{"formula": "Si(100)-(2×1)-H phase with all dimers doubly occupied as H–Si–Si–H", "case": "band of the rock of CH3 bonded to C (mixed with the Hf-N stretch of N bonded to two C and Hf; rock of CH2 bonded to C and N; the lower in wavenumber of 2 such; one mode per cell) at the reacting site after the step Si-H* + Hf(NEt2)4 → Si-Hf(NEt2)3* + HNEt2, slab model with a cell area of 1.2 nm²", "xc": "r2SCAN+rVV10", "remark": "the product may have lower forms", "relative contribution of the named vibration to the band [%]": 28}
{"formula": "HF2⁻ attack on Si(SiH3)3–Br (molecular model of silicon after a halogen etch) in water with rupture of the Si–Br bond", "case": "4 added explicit waters, c(etchant) = 1 mol/L, along the associative path", "xc": "PBE0-D3(BJ)/SMD//B3LYP-D4", "remark": "this method missed its lab check; no saddle was found, so a constrained structure stands in for it; in ωB97M-V/SMD it lies below a neighboring minimum, so is no barrier from that side", "ΔG‡(TS1) vs. separated reactants (Si–F formation, 25 °C) [kJ/mol]": 26.1}